First-principles data

Formula	Space group	Functional	Remark	Lowest optical phonon at the zone centre (negative if imaginary) [cm⁻¹]
SnGe2O6	P-31m	DFT (PBEsol)	-	164.1
FeIr2Zn	P4/mmm	DFT (PBEsol)	not the ground state	95.79
Ta7Rh6	R-3m	MACE-MPA-0 (machine-learned potential)	-	29.64
ordered ZrNb2MoSi1.5Ge0.5	C2	PET-OMAD-S (machine-learned potential)	-	83.87
AgGaSTe	R3m	rev-vdW-DF2	-	-45.22
P4SO6	P21/c	rVV10	-	43.28
Ba2Pt3AuSn4	P-4m2	DFT (PBEsol)	-	-33.28
Fe3Pd	Immm	EAM (force field)	-	108.3
Nb6C5P	P-31m	SevenNet-0 (machine-learned potential)	-	45.62
HfSnSeTe3	Pm	rVV10	-	37.60
C5H8Cl8V2O5	P21/c	PET-OMat-S+D3(BJ) (machine-learned potential)	-	31.11
Hf2Co	I4/mcm	DFT (PBEsol)	-	72.07